(11-20)-oriented TiHfCN surface (R-3m), 4.7 Å thick film / PBEsol / mean nearest-neighbor separation 2.128 Å / film thickness (nucleus to nucleus) 3.189 Å / minimum nearest-neighbour distance 2.066 Å
Li9Al4 (P-1) / PBEsol / ΔH_f -0.15 eV per atom
Al6P2Sb3As (Cm) / PBE / m_e* 0.35 m_e
MnFe2Pt2Ni7 (Pmm2), Cu-for-Fe substitution (next to 12 Ni), Cu doping level: 25% / PBE / mean density of states in a window of roughly ±0.4 eV centred on E_F 0.891 states/eV per atom / spin polarisation in the vicinity of the Fermi level -36.95 % / total spin magnetic moment of the cell 25.51 μ_B / largest local spin magnetic moment μ_spin 3.430 μ_B